At the r2SCAN+rVV10 level, the (10-10) surface of BaMg2P2 in P-3m1 (ending in half a plane of Ba over MgP) shows a surface formation energy of 0.96 J/m².
At the r2SCAN+rVV10 level, the orthorhombic Cs3HgCl5 (001) surface in Pnma, No. 62 (outermost layer Cl, subsurface Cl and 2 Cs, from the bulk band edges) shows an E_vac − E_CBM of 3.78 eV.
According to HSE, a sulfur-on-phosphorus substitution in monoclinic beryllium diphosphide in C2/c, No. 15 (Wyckoff site 8f, x = 0.17, y = 0.06, z = 0.92) (remark: further charges may be stable) has a (+/0) defect level above the top of the valence band of 0.99 eV and a (+/0) defect level below the bottom of the conduction band of 0.56 eV.
At the r2SCAN+U level, the rhombohedral CuCoO3 (0001) surface in R-3, No. 148 (outermost layer Cu, subsurface 3 O) shows a site-projected magnetic moment of the outermost Cu atoms of 0.68 μ_B.